Task: estimate the HSE06 result for Bi1 O8 Sb2 Y1 [P2/c].
Answer: calculated least direct gap 4.29 eV

Q: What does r2SCAN give for Al1 Bi1 Se2 [I4/mcm]?
A: The largest atomic moment is 0.34 μB, the magnetisation is 0.00 T, the size of the spin polarisation at Fermi level is 0.00 % and the lead of parallel spins over the best other order is -18 meV per magnetic atom.